pristine (100) surface of TiN, octylphosphonic acid adsorbed, 1.78 nm² cell by r2SCAN+rVV10 (remark: crowded by its periodic images; the adsorbed molecule has all but reacted) -> difference in cell dipole moment, after minus before adsorption (positive if its positive end points outward) -0.02 e Å, work function change ΔΦ on adsorption 0.01 eV, zero-point energy correction to the adsorption energy 0.07 eV, entropy change upon adsorption within the harmonic approximation, T = 250 °C, p = 1 bar -284 J/(mol K)
inward diffusion of H at the ferromagnetic Co(0001) surface, 2.1 H atoms/nm², from its most stable site on the surface to that up to 2.15 Å deep by r2SCAN+rVV10 on rescaled rev-vdW-DF2 geometries -> ZPE-uncorrected overall barrier 1.08 eV
cobalt monoboride in Pnma, no. 62 by RPBE//rev-vdW-DF2 (remark: not checked against measurements) -> Gibbs energy of formation, harmonic approximation, 200 °C -0.372 eV atom⁻¹, Gibbs energy of formation, harmonic approximation, 300 °C -0.372 eV atom⁻¹, Gibbs energy of formation, harmonic approximation, 400 °C -0.371 eV atom⁻¹
amorphous Ga2O3, Ga atom (bonded to 4 O and 1 H; to 4 O without the defect; 1.93 Å from the defect) at an O vacancy holding one H (charge -1; as H on metal; the missing O was bonded to 3 Ga; nearest metals Ga at 1.3 Å, Ga at 1.8 Å, Ga at 2.5 Å, Ga at 3.0 Å and Ga at 3.1 Å) by HSE06 on r2SCAN geometries (remark: such values missed their lab check; a learned potential made the glass; metals trap two of the electrons, and in HSE06 such forms are almost never as stable as charge +1) -> ⁷¹Ga quadrupolar coupling constant C_Q 19.3 MHz